Calculations on vacancy-mediated Hf diffusion in TaC (space group Fm-3m, cubic) (at a Ta lattice site with a paired Ta vacancy, rich limits bounded by the pure elements or by spontaneously forming vacancies, no competing compounds included) with DFT (r2SCAN) (remark: this method missed its lab check; diffusion in real samples may be far faster) yield an activation energy of diffusion with equilibrium vacancies, Ta-rich of 8.20 eV and an activation energy of diffusion with equilibrium vacancies, C-rich of 7.57 eV. Calculations on a Na–Cl defect pair (Na_Cu–Cl_O) in cuprite Cu2O (charge +1, atom: Na with 3 O at 2.14 to 2.32 Å, 1 Cl at 2.51 Å and 2 Cu at 2.61 to 2.67 Å, part of the defect) with r2SCAN ΔSCF (remark: such values missed their lab check, which had only other elements) yield a ΔEB(Na 1s) relative to Na_Cu (q = 0) of 0.66 eV, an initial-state Na 1s binding-energy shift with respect to the Na_Cu defect with charge 0 of 0.63 eV and a core-hole screening contribution to the Na 1s binding-energy shift with respect to substitutional Na_Cu with charge 0 of 0.03 eV. With DFT (r2SCAN), we obtain for a Zn atom (bonded to 4 O; 3.80 Å from the defect) at an O vacancy with one H 3.8 Å away (charge -1; as H on metal; the missing O was bonded to 1 In, 1 Ga and 2 Zn; the metals nearest to the vacant site are Zn at 1.6 Å, In at 1.6 Å, Zn at 2.1 Å, Zn at 2.4 Å and Ga at 2.9 Å) in amorphous phase of In-Ga-Zn-O with 1:1:4 cation stoichiometry (remark: not checked against measurements; a learned potential made the glass; it may ionize in a larger cell; metals trap two of the electrons, and in HSE06 such forms are almost never as stable as charge +1; without the cell's charged background, about 0.2 eV higher per unit of positive charge; with the core hole its sign may differ) an initial-state zinc 1s core-electron binding energy minus its mean value in the film without defects of 0.15 eV and an initial-state chemical shift of the Zn 1s XPS binding energy from the same atom's defect-free value of 0.15 eV. Calculations on grain-boundary H in fcc Cu (Σ19 symmetric tilt, (331) plane, [1-10] axis) (1 solute atom per 1.11 nm²) with DFT (r2SCAN) (remark: not checked against measurements) yield a FS segregation energy with the solute in its most stable site on either fracture surface, interstitial site in bulk Cu as zero (negative = bound) of -0.84 eV. With hybrid DFT (HSE06), we obtain for an In–Cu defect pair (In_Zn–Cu_Zn) in wurtzite ZnO (charge +1, spin 1/2, about C1 symmetry, nucleus: O with 2 Zn at 1.99 Å, 1 In at 2.03 Å and 1 Cu at 2.14 Å, 2.14 Å from the atom with the most spin) a nuclear quadrupole coupling constant of ¹⁷O of -2.19 MHz, an electric field gradient asymmetry parameter of 0.63, a Voronoi spin population of the atom of 0.003 electrons and a p-projected spin magnetization within the atom's PAW sphere of 0.003 electrons. With DFT (PBEsol), we obtain for S diffusion along the coincidence interface of Ru(0001) with Si-terminated 3C-SiC(111) (coincidence-site match of 4:3 surface cells, θ = 30°, SiC strain 1.4%, 1.4%) (remark: the same calculation in r2SCAN missed its lab check; an idealized interface) an activation energy for diffusion along [2-1-10] (including any defect formation energy) of 2.07 eV, an activation energy for diffusion along [01-10] (including any defect formation energy) of 2.07 eV, an activation energy difference relative to bulk diffusion, along the easiest direction of -1.16 eV and an activation energy in the easiest direction minus the bulk value, plus the segregation energy of -2.32 eV. Calculations on a Sr substitutional on Ta in LiNbO3-type LiTaO3 with DD-RSH-CAM (remark: a further charge may be stable) yield a q_max (stable charge states) of 3 e and a lowest charge state that is stable of -3 e. Calculations on Rh(EtCp)(CO)2 adsorbed on Rh(111) precovered with 5.7 NH per nm² (1.57 nm² of surface per periodic cell) with rev-vdW-DF2 yield a Bader charge on the adsorbate (net) of -0.34 e, an adsorption-induced work function change of -0.01 eV and an upper end of the adsorbate's harmonic vibrational spectrum of 3145 cm⁻¹. Calculations on an S atom (in a molecule with no bond to the surface; bonded to H and C; accepting an H bond from O, donating an H bond to O) of intact adsorbed HexSH on hydroxylated α-Al2O3(0001) termination with 15.3 μ-OH/nm² (surface coverage 0.73 nm⁻²) with HSE06 ΔSCF on r2SCAN+rVV10 geometries (remark: its lab check passed, but had no case like this) yield an EB(S 2p3/2) (adsorbate-free surface E_vac = 0, calibrated to one experimental line) of 167.60 eV. Calculations on the reaction Si(OH)3-SiF3 + HF (Si-Si cleavage, aqueous, Si cluster model) (3 additional explicit H₂O, etchant at 1 mol L⁻¹, associative reaction path) with PBE0-D3(BJ)/SMD//B3LYP-D4 (remark: this method missed its lab check; the change with temperature is unreliable) yield a decadic logarithm of the Eyring–Polanyi rate per bond in s⁻¹ at 80 °C with etchant at 1 mol dm⁻³ of 4.8. With HSE06 + one-dimensional multiphonon theory, we obtain for C on Ge's site next to N on Ge's site in diamond-cubic Ge (space group Fd-3m) (net spin 1 μB at charge -2 and 0 μB at charge -3) (remark: it has rearranged away from the named sites; one charge is never the lowest (negative U); depends on the cell's size; such values missed their lab check badly, and real capture can be far faster) a direct multiphonon-emission cross section for conduction-band electron capture at 300 K, q = -2 of 1.6e-16 cm², a direct multiphonon-emission cross section for conduction-band electron capture at 150 K, q = -2 of 6.8e-17 cm², a direct multiphonon-emission cross section for conduction-band electron capture at 450 K, q = -2 of 2e-16 cm², an electron capture coefficient Cn at 300 K by direct multiphonon capture, initial charge state -2 of 4e-09 cm³/s and an activation energy of the electron capture cross-section near 300 K, charge state -2 of 0.02 eV. With DFT (r2SCAN), we obtain for a Ga atom (neighbours O at 1.86, 1.89, 2.07 and 2.10 Å; H at 1.67 Å; nearest metal Zn at 2.83 Å; 1.67 Å from the defect) at an O vacancy holding one H (charge +1; as H on metal; the missing O was bonded to 1 Ga and 3 Zn; nearest metals Ga at 1.9 Å, Zn at 2.0 Å, Zn at 2.5 Å, Zn at 2.6 Å and Zn at 3.5 Å) in amorphous oxide of Ga and Zn in the atomic ratio 1:2 (remark: not checked against measurements; a learned potential made the glass; without the cell's charged background, about 0.2 eV higher per unit of positive charge; with the core hole its sign may differ) an initial-state gallium 1s core-electron binding energy minus its mean value in the film without defects of 0.51 eV and an initial-state chemical shift of the Ga 1s XPS binding energy from the same atom's defect-free value of 0.07 eV. With HSE06 ΔSCF on r2SCAN+rVV10 geometries, we obtain for an Al atom (in CH4Al; bonded to H and C, and to 2 O of the surface) of the adsorbed product of the step O-AlMe(OiPr)* → O-AlHMe* + Me2C=O (earlier: AlMe2(OiPr) monomer binds at O-H and loses Me as CH4) on hydroxylated α-cristobalite SiO2(101) (single silanols, 4.9 OH/nm²) (surface coverage 0.61 nm⁻²) (remark: its lab check passed, but had no case like this; its calibration, in a metal, may not carry over; the product may have lower forms) an EB(Al 2p3/2) (adsorbate-free surface E_vac = 0, calibrated to one experimental line) of 79.30 eV. Calculations on aqueous-phase scission of the silicon–nitrogen bond in Si(CH3)(OH)2-NHSiH3 (a molecular model for SiCN) by the H2F3⁻ ion (3 additional explicit H₂O, etchant at 1 mol L⁻¹, associative reaction path) with ωB97M-V/C-PCM//B3LYP-D4 (remark: this method missed its lab check) yield a relative Gibbs energy of the pre-reactive complex (25 °C, separated reactants as zero) of 19.5 kJ/mol, a Gibbs free energy of the first transition state (Si-F bond formation) relative to the separated reactants at 25 °C of 66.9 kJ/mol, a ΔG(INT) vs. separated reactants (adduct, 25 °C) of 9.8 kJ/mol and a free energy of the product complex with respect to the isolated reactants at 25 °C of -23.4 kJ/mol. With binary-encounter-Bethe (BEB) theory on G0W0 levels//ωB97X-D3(BJ), we obtain for gaseous Rh(NH2)3 (name: triamidorhodium) (remark: not checked against measurements) a Maxwellian-averaged ionization rate coefficient at an electron temperature of 2 eV of 1e-15 m³/s, a Maxwellian-averaged ionization rate coefficient at an electron temperature of 3 eV of 6.2e-15 m³/s, a Maxwellian-averaged ionization rate coefficient at an electron temperature of 5 eV of 3.1e-14 m³/s and a Maxwellian-averaged ionization rate coefficient at an electron temperature of 10 eV of 1.3e-13 m³/s. With HSE06-D3(BJ)//r2SCAN+rVV10 with a ωB97M-V cluster correction, we obtain for the reaction Si-H* + SiH2Me2 → Si-SiHMe2* + H2 (ligand exchange on a hydrogen-ended surface) on hydrogen-passivated Si(100)-2×1 surface with one H bonded to each dimer Si atom (calculated in a cell of 1.18 square nanometers) (remark: not checked against measurements) an E_act (adsorbed reactants → TS) of 2.50 eV, a transition-state energy relative to the separated reactants of 2.14 eV, a reverse activation energy relative to the adsorbed products of 2.38 eV and an overall energy barrier including desorption (largest rise from any state to a subsequent one) of 2.50 eV.